Compound & Space group & Method & Cell volume per atom [Å³/atom] \\
\hline
monoclinic SbAs3Te6 & Cm, monoclinic & r2SCAN+rVV10 & 30 \\